{"compound": "zinc blende GaP", "system": "P-on-Ga antisite (PGa), charge +1, spin 1/2, about C3v symmetry, nucleus: P with 1 P at 2.25 Å and 3 Ga at 2.39 to 2.43 Å, 3.92 Å from the atom with the most spin, mean of 3 alike", "method": "DD-PBE0 on HSE06 geometries", "remark": "the isotropic part lacks core polarization", "isotropic ³¹P hyperfine coupling a [MHz]": 53.7, "axial ³¹P hyperfine coupling b (A∥ = a + 2b) [MHz]": 17.9}
{"compound": "unsupported (001) nanosheet comprising 6 cationic layers of t-Hf₀.₅Zr₀.₅O₂ (P42/nmc)", "system": "indices based on a 3.6 × 3.6 × 5.2 Å unit cell, layered Hf/Zr ordering, 2 adsorbed NH₃ per face, 26 Å² surface cell", "method": "PBEsol on r²SCAN+rVV10 geometries", "remark": "not checked against measurements; the bare film is only metastable; it may have no barrier to the lower form; only metastable", "energy change from the bare film (per NH3 taken up, negative if favorable) [eV]": -0.769}
{"compound": "wurtzite GaN", "space_group": "P6₃mc, no. 186", "system": "interstitial Mo atom (Moᵢ), charge +3, spin 3/2, about Cs symmetry, nucleus: Mo with 6 N at 2.04 to 2.45 Å and 5 Ga at 2.44 to 2.69 Å, part of the defect and with the most spin", "method": "DD-PBE0 on HSE06 geometries", "remark": "transition-metal guests' couplings missed their lab check; the orbital term is left out, and may be large", "isotropic ⁹⁵Mo hyperfine coupling a [MHz]": 69.5, "axial ⁹⁵Mo hyperfine coupling b (A∥ = a + 2b) [MHz]": -0.95}
{"compound": "LiNbO3-type LiTaO₃", "system": "Be replacing Li (BeLi)", "method": "DD-RSH-CAM", "distance from the Be atom to its nearest neighbour, O (charge +1) [Å]": 1.63, "displacement of the Be atom from the lattice site (charge +1) [Å]": 0.54, "distance from the Be atom to its nearest neighbour, O (charge 0) [Å]": 1.59, "displacement of the Be atom from the lattice site (charge 0) [Å]": 0.56}
{"compound": "2H-MoTe₂", "space_group": "P6₃/mmc, no. 194", "system": "Fe replacing Mo (FeMo)", "method": "r²SCAN+rVV10 with HSE06 band edges", "remark": "a further charge may be stable; this method missed its lab check", "highest stable charge [e]": 1, "lowest stable charge [e]": -1}
{"compound": "hydroxylated (001) surface of monoclinic HfO₂ with 7.6 bridging OH groups per nm²", "system": "N atom (in C8H26N4Zr; bonded to 2 C and Zr; one of 2 alike) of reacted Zr(NMe2)4 (turned into C8H26N4Zr (with H2 from the slab, on O)), adsorbate coverage of 0.95 per nm²", "method": "HSE06 ΔSCF on r²SCAN+rVV10 geometries", "remark": "its lab check passed, but had no case like this; other products may be lower", "core-level N 1s binding energy (from the vacuum level of the adsorbate-free surface, calibrated to one measured line) [eV]": 403.12}
{"compound": "reaction SiHC(CH3)(NCH3)2* → Me-amd* + SiH* on Ni(111)", "system": "Me-amd: N,N'-dimethylacetamidinate", "method": "harmonic transition-state theory on rev-vdW-DF2", "remark": "this method missed its lab check on barriers", "log10 of the forward rate constant in s⁻¹ (200 °C)": 12.8, "log10 of the forward rate constant in s⁻¹ (300 °C)": 12.8, "log10 of the forward rate constant in s⁻¹ (400 °C)": 12.8, "log10 of the backward rate constant in s⁻¹ (300 °C, per site at unit coverages)": -1.2}
{"compound": "an extra Ar atom in amorphous TaN", "system": "in one cell, at the most stable site, with nearby atoms N 2.54, N 2.68, Ta 2.75, Ta 2.76, N 2.81, Ta 2.83, N 2.84, N 2.85, Ta 2.86, N 2.91, Ta 3.25, Ta 3.26, Ta 3.37, Ta 3.45, Ta 3.48 Å away", "method": "DFT (r2SCAN)", "remark": "a learned potential made the glass", "Bader charge of Ar [e]": -0.13, "rough partial volume of Ar [Å³]": 9.8, "largest displacement of a host atom (one of N) [Å]": 0.25}
{"compound": "rutile GeO2", "space_group": "P42/mnm", "system": "Nb on Ge's site, net spin 0 μB at charge +1 and 1 μB at charge 0", "method": "DFT (r2SCAN)", "mass-weighted displacement ΔQ between the charge states (+1/0) [amu^½ Å]": 0.96, "largest displacement of an atom between the charge states (+1/0) [Å]": 0.06}
{"compound": "zinc blende InP", "system": "vacancy-Si pair (VIn–SiIn), minimum-energy configuration at every charge state", "method": "DD-r²SCAN", "lowest principal value of the elastic dipole (positive if it expands the crystal) (charge -2, Fermi level at the valence band top) [eV]": -17.5, "middle principal value of the elastic dipole (positive if it expands the crystal) (charge -2, Fermi level at the valence band top) [eV]": -16.7, "highest principal value of the elastic dipole (positive if it expands the crystal) (charge -2, Fermi level at the valence band top) [eV]": -14.1}
{"compound": "restructured bare β-Si₃N₄(0001) surface", "system": "one impact of a neutral 35 eV Ar atom, normal impact, 0.1 Å off the highest Si site, straight-line path 0.10 Å from an Si 0.6 Å beneath the top and 1.66 Å from an N at the top, slab temperature 0 K, depth zero at the host's top atom, positive beneath and negative above it", "method": "r²SCAN molecular dynamics", "remark": "one trajectory, not a mean", "depth of the projectile (at 50.3 fs) [Å]": -0.84, "depth of the projectile (at 70.6 fs) [Å]": -1.43, "depth of the projectile (at 90.8 fs) [Å]": -2.04, "depth of the projectile (at 110 fs) [Å]": -2.64}
{"compound": "H–Ge(100)(2×1) with one Ge–H bond per dimer atom", "system": "F atom (bonded to Ge of the surface; accepting an H bond from F) of reacted F2 (split into HF (with H from the slab, with no bond to the surface) and F (on Ge)), adsorbate coverage of 0.78 per nm²", "method": "r²SCAN ΔSCF on r²SCAN+rVV10 geometries", "remark": "other products may be lower", "core-level F 1s binding energy (from the vacuum level of the adsorbate-free surface, calibrated to one measured line) [eV]": 689.39}
{"compound": "TiO₂-terminated tetragonal SrTiO₃(001), initially bare, with 2.5 O per nm² each replaced by 2 Cl", "system": "removal of one surface atom as TiCl4(g), in-plane supercell area: 1.21 nm2", "method": "rev-vdW-DF2//r²SCAN+rVV10", "remark": "not checked against measurements; an upper bound", "removal energy (at the easiest site found, with any ligands taken from the surface) [eV]": 4.79}
{"compound": "In-Ga-Zn oxide (amorphous, 3:2:1 metal atomic ratio)", "system": "H atom (of a hydroxyl; nearest O at 1.008 and 1.63 Å; its O has Ga at 1.99 Å (which has 5 O), In at 2.25 Å (6 O), In at 2.28 Å (6 O)) at interstitial H (charge +1; as a hydroxyl; nearest metals In at 2.6 Å, In at 2.6 Å, Ga at 2.6 Å, Ga at 2.7 Å and In at 3.0 Å)", "method": "DFT (r2SCAN)", "remark": "such values missed their lab check, which had only other elements; a learned potential made the glass", "quadrupole coupling C_Q of ²H [MHz]": 0.179, "field-gradient asymmetry η": 0.07}
{"compound": "reaction Rh(CH2CHCHCH2)(Cp)* → Rh(CH2CHCCH2)(Cp)* + H* on Rh(111) precovered with 1.9 (Cp) per nm²", "system": "periodic surface cell of 1.57 square nanometres", "method": "harmonic transition-state theory on RPBE//rev-vdW-DF2", "remark": "DFT didn't follow the whole path; may be too fast, as any rise to the separated fragments isn't counted", "log10 of the reaction probability per collision from the gas (300 °C, if the layer doesn't block it)": -28.5}
{"compound": "cubic Sc2O3", "space_group": "Ia-3", "system": "Li on Sc's site, on the 8a site with 6 O neighbours at a mean 2.12 Å, with the pure elements as reservoirs", "method": "r²SCAN with HSE06 band edges", "remark": "not checked against measurements", "formation energy with Fermi level in mid gap [eV]": 5.68, "most stable charge with Fermi level in mid gap [e]": -2}
{"compound": "hydroxylated rutile SnO2(110), with 4.7 terminal OH and 4.7 bridging OH per nm²", "system": "ordered monolayer of the aminosilane C16H37NSi (O-H* + R-SiMe2(NMe2) → O-SiMe2R* + HNMe2, R = dodecyl), 2-molecule cell, 3.11 molecules/nm²", "method": "rev-vdW-DF2", "remark": "this kind of calculation missed its lab check; sensitive to the slab's thickness; such tilts were far too large", "mean tilt of the tails from the surface normal [degrees]": 51}
{"compound": "hydroxylated anatase TiO2(001), with 4.7 terminal OH per nm²", "system": "recoil ejection of Ti(OH) from the surface, single-trajectory MD, 16.73 eV recoil of the whole Ti(OH) group along the outward surface normal, 4 Ti-O bonds to the surface, Ti 2.25 Å below the highest atom, 1.28 nm² cell, 0 K, departing fragment including ligands taken along by the kicked atoms and excluding any that broke off", "method": "r²SCAN molecular dynamics", "magnetic moment within the departing fragment's atomic spheres (at 89.22 fs) [μB]": 0.00, "magnetic moment within the departing fragment's atomic spheres (at 107.56 fs) [μB]": 0.00, "magnetic moment within the departing fragment's atomic spheres (at 124.94 fs) [μB]": 0.56}
{"compound": "O vacancy with added 2 F near the interface of amorphous Al2O3 on SnO(001)", "system": "in the SnO, 2.7 Å away from interface 1", "method": "r²SCAN+rVV10", "remark": "one site in one model; includes a wider rearrangement of the stack; a lower state of another sort isn't counted; its depth differs with its charge; not checked against measurements", "binding energy (positive if bound) relative to 2 free F atoms (Fermi level at the VBM of SnO) [eV]": 9.37, "binding energy (positive if bound) relative to 2 free F atoms (Fermi level at mid-gap of SnO) [eV]": 9.37, "binding energy (positive if bound) relative to 2 free F atoms (Fermi level at the CBM of SnO) [eV]": 9.37}
{"compound": "amorphous Ga-Zn oxide (Ga:Zn = 5:1)", "system": "O atom (bonded to 3 Ga at 1.84 to 1.92 Å), defect-free, quenched sample 6", "method": "r²SCAN with semicore states", "remark": "such values missed their lab check; a learned potential made the glass", "quadrupole coupling C_Q of ¹⁷O [MHz]": 6.71}
{"compound": "Be-doped InAlP₂ (P-4m2, 6.25% of In sites substituted, 6.8×10²⁰ cm⁻³)", "system": "ordered alloy, periodic dopants in charge state q = 0, undoped lattice parameters from r2SCAN, w/o SOC", "method": "HSE06 on r²SCAN geometries", "remark": "this method missed its lab check", "optical effective mass along c (undoped host with as many holes in rigid bands) [m_e]": 0.710, "optical effective mass perpendicular to c (undoped host with as many holes in rigid bands) [m_e]": 0.606}
{"compound": "Si-O bond breaking by H₃PO₄(aq) in SiO₂ modeled as a Si(OH)₂F-OSi(OH)₃ cluster", "system": "associative pathway, 2 additional explicit waters, etchant concentration 1 mol/L", "method": "LC-ωPBE-D3(BJ)/SMD//B3LYP-D4", "remark": "this method missed its lab check; the change with temperature is unreliable", "log10 of the Eyring rate per bond in s⁻¹ (80 °C, 1 mol/L of etchant)": 4.4, "log10 of the Eyring rate per bond in s⁻¹ (160 °C, 1 mol/L of etchant)": 3.9}
{"compound": "low quartz (SiO₂)", "system": "Sn-Ge pair (SnSi–GeSi), charge -1, spin 1/2, about C1 symmetry, nucleus: O with 1 Si at 1.59 Å and 1 Sn at 2.02 Å, 2.02 Å from the atom with the most spin", "method": "PBEsol on HSE06 geometries", "remark": "a lower, rearranged state exists; the sign means little, as η is near 1", "quadrupole coupling eQVzz/h of ¹⁷O [MHz]": 3.65}
{"compound": "Ni₂Si", "space_group": "Pnma, no. 62", "system": "Ga diffusion via vacancies, Ni sublattice, paired with V_Ni, lattice parameters b < a < c", "method": "DFT (r2SCAN)", "remark": "not checked against measurements; activation energies built on it missed their lab check", "migration barrier (along [010]) [eV]": 1.23, "upper bound on the migration barrier (in all three dimensions) [eV]": 1.40, "top of the highest hop in which the guest moves (above the lowest guest-vacancy pair) [eV]": 1.15}
{"compound": "In-Ga-Zn oxide (amorphous, 1:4:1 metal atomic ratio)", "system": "O atom (bonded to 2 In and 2 Ga; 3.84 Å from the defect) at interstitial H (charge +1; as a hydroxyl; nearest metals Ga at 2.3 Å, Zn at 2.3 Å, Ga at 2.4 Å, Ga at 2.5 Å and In at 2.8 Å)", "method": "DFT (r2SCAN)", "remark": "such values missed their lab check; a learned potential made the glass", "quadrupole coupling C_Q of ¹⁷O [MHz]": 2.39, "field-gradient asymmetry η": 0.71}
{"compound": "CCHCHC(ads) → CHCHC(ads) + C(ads) on Pt(111)", "method": "rev-vdW-DF2", "C-C distance in the transition state (breaking bond) [Å]": 2.19, "magnitude of the transition state's imaginary frequency (rigid slab) [cm-1]": 386, "net Bader charge on the adsorbate in the transition state [e]": -0.41, "zero-point correction to the forward barrier [eV]": -0.07}
{"compound": "4-layer GaSe with AbbA BccB CaaC AccA stacking", "system": "stacking notation starts at the bottom, capitals mark anions", "method": "DFT (LDA)", "remark": "not checked against measurements", "lattice constant (fixed at the lone layer's) [Å]": 3.706, "electrostatic potential step (vacuum above minus below) [mV]": -60.9, "out-of-plane 2D polarization (positive upward) [pC/m]": -0.539}
{"compound": "In-Ga-Zn oxide (amorphous, 2:1:2 metal atomic ratio)", "system": "H on metal at an O vacancy holding one H (charge -1; with two electrons trapped on metals)", "method": "LAK on r²SCAN geometries", "remark": "such values missed their lab check, which had only other elements; a learned potential made the glass; most sites may ionize in a larger cell; some sites aren't minima in HSE06; some sites include a lasting rearrangement of the glass; most sites are probably less stable than at charge +1", "size of the quadrupole coupling C_Q of ²H (mean over the 5 sites where it's bonded to 2 In and 1 Zn) [MHz]": 0.048, "size of the quadrupole coupling C_Q of ²H (mean over the 3 sites where it's bonded to 2 Zn) [MHz]": 0.064}
{"compound": "BiSbTe3", "space_group": "P2/m", "system": "Cu on Sb's site, an ordered alloy", "method": "DD-RSH-CAM", "remark": "a further charge may be stable; this method missed its lab check", "highest stable charge [e]": 0.00, "lowest stable charge [e]": -2}
{"compound": "the reaction SiHN(C(CH3)(NCH3))(CH3)* → SiN(C(CH3)(NCH3))(CH3)* + H* on Ni/Si-terminated NiSi(010) (axes b < a < c)", "method": "harmonic transition-state theory on rev-vdW-DF2", "remark": "this method missed its lab check on barriers", "log10 of the forward rate constant in s⁻¹ (200 °C)": 8.0, "log10 of the forward rate constant in s⁻¹ (300 °C)": 9.0, "log10 of the forward rate constant in s⁻¹ (400 °C)": 9.7, "log10 of the backward rate constant in s⁻¹ (300 °C, per site at unit coverages)": 6.1}
{"compound": "regular Si-Si bond with added Cl near the interface of Si₄O₅N₂ on Si(001)", "system": "distance from interface 1 into the Si: 1.0 Å", "method": "HISS", "remark": "one site in one model; the passivant doesn't stay bonded at the defect; not checked against measurements", "binding energy (positive if bound) relative to a free Cl atom (Fermi level at the CBM of Si) [eV]": 2.35}
{"compound": "insertion channel of the gas-phase SiCl₂ + SiH(CH₃)₃ reaction leading to CH₃Si(CH₃)₂SiHCl₂", "method": "ωB97X-D3(BJ)", "Si-H distance (reacting bond in the first reactant) [Å]": 1.49, "Si-H Mayer bond order (reacting bond in the first reactant)": 0.94, "Hirshfeld charge on the Si in the first reactant [e]": 0.36}